Calculated properties

Si-for-C substitution in the near-interface region of SiO₂ on polar-oriented 4H-SiC, 0.4 Å into the 4H-SiC from interface 2, the C face, (000-1), of 4H-SiC against SiO2, at a site bonded to 4 Si, Fermi level at the VBM of 4H-SiC, against Si and graphite / HSE06 (remark: one site in one model; includes a wider rearrangement of the stack; not checked against measurements) / defect formation energy in charge state +2 4.07 eV
a-InGaZnO (In:Ga:Zn = 2:2:1), In atom (bonded to 5 O at 2.06 to 2.23 Å), sample 4, generated by quenching, no defect introduced / r2SCAN (remark: such values missed their lab check, which had only other elements; a learned potential made the glass; the sign means little, as η is near 1) / C_Q(¹¹⁵In) -152 MHz / quadrupolar asymmetry 0.98
clean rhodium (111) surface, ordered monolayer of the phosphonic acid C12H27O3P (R-PO(OH)2 → RPO3H* + ½ H2, R = dodecyl), surface density 3.22 molecules per nm², 1 in each cell / rev-vdW-DF2 (remark: this kind of calculation missed its lab check) / monolayer thickness (top atom of the uncoated surface to top atom of the molecules, excluding H) 12.3 angstrom
gas-phase reaction IrCl3 + NH3 → IrCl2(NH2) + HCl / transition-state theory on r2SCAN-D4//PBE0-D3(BJ) (remark: not checked against measurements; the products need a change of spin; the barrier from the reactants' complex may be much higher) / log10 of the pseudo-first-order rate constant in s⁻¹ at 100 Pa of co-reactant and 200 °C 2.1 / log10 of the pseudo-first-order rate constant in s⁻¹ at 100 Pa of co-reactant and 300 °C 2.2 / log10 of the pseudo-first-order rate constant in s⁻¹ at 100 Pa of co-reactant and 400 °C 2.4
aqueous half-reaction [MoF3(OH)2(H2O)]⁻ + H⁺ + e⁻ ⇌ [MoF3(OH)(H2O)2]⁻ / ωB97M-V/SMD//B3LYP-D4 with 12 explicit outer waters (remark: the method's mean absolute error on like measurements is 0.19 V) / E° vs SHE 0.30 V
a-InGaZnO (In:Ga:Zn = 1:1:4), Zn atom (neighbours O at 1.91, 1.98, 2.29 and 2.30 Å; H at 1.78 Å; nearest metal Ga at 2.87 Å; 1.78 Å from the defect) at an O vacancy holding one H (charge 0; as H on metal; the missing O was bonded to 1 Ga and 2 Zn; nearest metals Ga at 1.8 Å, Zn at 1.9 Å, Zn at 2.1 Å, Zn at 3.2 Å and Zn at 3.2 Å) / LAK on r2SCAN geometries (remark: not checked against measurements; a learned potential made the glass; the isotropic part lacks core polarization; this form is never the stable one in HSE06) / ⁶⁷Zn isotropic hf coupling 13.7 MHz / ⁶⁷Zn HFC tensor principal value of least magnitude 11.2 MHz / ⁶⁷Zn hyperfine tensor eigenvalue of second-largest magnitude 12.6 MHz / largest-magnitude principal component of the zinc-67 hyperfine interaction 17.3 MHz
Zr4Al3 (P6/mmm) / r2SCAN + defect scattering theory (remark: not checked against measurements) / dilute-limit residual resistivity increase per at.% of excess Zr, off-stoichiometry accommodated by Zr antisites on the Al sublattice 53.4 uOhm cm / Δρ₀ per at% excess Al, with Al substituting on the 2d Zr sublattice, dilute limit 19.5 uOhm cm
silicon dioxide (P3₁21), α-quartz, uniaxial compression along [0001], all other stress components relaxed / r2SCAN (remark: past the first instability in r2SCAN) / length of the most stretched Si–O bond at 14% compressive strain 1.607 angstrom / length of the most stretched Si–O bond at 16% compressive strain 1.607 angstrom / length of the most stretched Si–O bond at 18% compressive strain 1.607 angstrom / length of the most stretched Si–O bond at 19% compressive strain 1.607 angstrom / length of the most stretched Si–O bond at 20% compressive strain 1.608 angstrom / length of the most stretched Si–O bond at 22% compressive strain 1.609 angstrom
TiAlN₂ (I4₁/amd), Pt diffusing interstitially, chemically ordered alloy / RPBE on r2SCAN geometries (remark: not checked against measurements) / migration energy along [100] 1.95 eV / migration barrier in all three dimensions 2.27 eV / dissolution energy of Pt at the rate-limiting saddle point (reference: bulk platinum) 10.68 eV
dissociative electron attachment to gas-phase Mg(O₂CH) giving O₂CH⁻ and Mg / B2GP-PLYP-D3(BJ)//ωB97X-D3(BJ) (remark: not checked against measurements) / thermochemical threshold at 0 K 0.27 eV
bare TiN(100), tetrakis(dimethylamido)zirconium adsorbed, 1.16 nm² cell / RPBE//r2SCAN+rVV10 (remark: not checked against measurements) / adsorption energy of the intact molecule, negative when bound 0.58 eV
wurtzite-type AlN with lithium substituted on 4.17% and hafnium on 8.33% of the cation sites, cell and ions relaxed to zero stress, single Al₄₂Hf₄Li₂N₄₈ SQS cell / PBEsol (remark: not checked against measurements) / a-axis length 3.160 angstrom / unit-cell dimension along the c axis 5.003 angstrom